DFT results

compound  space group  system  functional  result
ScTlF₄  P4/mmm, #123  +2% uniaxial deformation along [001]  GGA-PBE  calculated band gap 4.41 eV
In₂Ge₂O₇  Fd3̄m, #227  under 6 GPa pressure  PBEsol+D3(BJ)  hole mass (harmonic mean over directions) 1.732 m_e